DFT results

adsorbed CH3NC(CH3)NCH2 → adsorbed CH3NC(CH2)NCH2 + adsorbed H on η2-CuAl(001) with Al/Cu termination, lattice axes labelled so that b < c < a by rev-vdW-DF2 (remark: this method missed its lab check) → activation energy (E_a) relative to the adsorbed reactant state 1.50 eV, E_TS relative to the gas-phase reactant -2.12 eV
elementary step Rh(hfac)(CO)2* → Rh(CF3C(O)CC(CF3)O)(CO)2* + H* on NH-precovered Rh(211) (5.6 NH/nm²), 1.78 nm² cell, hfac: hexafluoroacetylacetonate by rev-vdW-DF2 (remark: this method missed its lab check on clean surfaces' barriers) → activation energy (E_a) relative to the adsorbed reactant state 1.18 eV, E_TS relative to the gas-phase reactant -1.41 eV
the reaction CH3N(CH2)CH3* → CH3N(CH)CH3* + H* on Al/Cu-terminated θ-CuAl2(101) by r2SCAN+rVV10//rev-vdW-DF2 (remark: the same calculation in rev-vdW-DF2 missed its lab check) → activation energy (E_a) relative to the adsorbed reactant state 1.16 eV
CH3CH(CH3)OH* dissociating to CH3CH(CH3)O* + H* on Ru(0001) at 1.9 chd/nm², 1.59 nm² cell, chd: 1,3-cyclohexadiene by optB88-vdW//rev-vdW-DF2 (remark: the same calculation in rev-vdW-DF2 missed its lab check on clean surfaces' barriers) → activation energy (E_a) relative to the adsorbed reactant state 0.59 eV
dissociation of MoOCl4* into MoOCl3* and Cl* on the Si-terminated (112) surface of tetragonal MoSi2 precovered with 6.5 Cl atoms/nm², A = 1.24 nm² by r2SCAN+rVV10//rev-vdW-DF2 (remark: the same calculation in rev-vdW-DF2 missed its lab check on clean surfaces' barriers; the surface itself rearranges; the layer rearranges into a higher form than its reference, and a lower one may exist; an adsorbed state may be short-lived; the saddle has no imaginary mode on a rigid slab; may include a further rebuilding of the surface) → activation energy (E_a) relative to the adsorbed reactant state 0.63 eV
decomposition of the PF adsorbate to F and P adatoms on platinum (111) by optB88-vdW//rev-vdW-DF2 (remark: the same calculation in rev-vdW-DF2 missed its lab check) → activation energy (E_a) relative to the adsorbed reactant state 1.27 eV
Hf(N(CH3)2)3(NH)* ⟶ Hf(N(CH3)2)3* + NH* at the Hf/N-terminated HfN(100) surface by optB88-vdW//rev-vdW-DF2 (remark: the same calculation in rev-vdW-DF2 missed its lab check) → activation energy (E_a) relative to the adsorbed reactant state 2.09 eV
the reaction Co(iPr-amd)2* → Co(iPr-amd)* + iPr-amd* on Si-terminated CoSi2(111) precovered with 4.0 CH3 per nm², 1.49 nm² cell, iPr-amd: N,N'-diisopropylacetamidinate by r2SCAN+rVV10//rev-vdW-DF2 (remark: the same calculation in rev-vdW-DF2 missed its lab check on clean surfaces' barriers; the surface itself rearranges; the program warned about an electronic state; a lower path may have been missed; DFT didn't follow the whole path; may be bound too weakly, as this method favours another spin) → activation energy (E_a) relative to the adsorbed reactant state 1.16 eV, E_TS relative to the gas-phase reactant 0.22 eV
the reaction Ir(EtCp)* → Ir* + (EtCp)* on Ir(100) by r2SCAN+rVV10//rev-vdW-DF2 (remark: the same calculation in rev-vdW-DF2 missed its lab check; DFT didn't follow the whole path) → activation energy (E_a) relative to the adsorbed reactant state 1.70 eV
F atom transfer from adsorbed AlClF to the Al-terminated Ni2Al3(10-11) surface, leaving AlCl* by optB88-vdW//rev-vdW-DF2 (remark: the same calculation in rev-vdW-DF2 missed its lab check) → activation energy (E_a) relative to the adsorbed reactant state 0.34 eV
elementary step Mo((CH3)3CN)2(N(CH3)2)2(ads) → Mo((CH3)3CN)2(CH3NCH2)(N(CH3)2)(ads) + H(ads) on CO-precovered Mo(321) (5.4 CO nm⁻²), A = 1.67 nm² by RPBE//rev-vdW-DF2 (remark: the barrier may be far too high, as the path may not begin at the reactant's lowest pose; the reactant is unbound in this method, so this means little) → activation energy (E_a) relative to the adsorbed reactant state 1.24 eV
the reaction Al(C2H5)Cl* → AlCl* + C2H5* on Al/Ru-terminated RuAl(110) by RPBE//rev-vdW-DF2 (remark: an earlier saddle may be higher) → activation energy (E_a) relative to the adsorbed reactant state 0.33 eV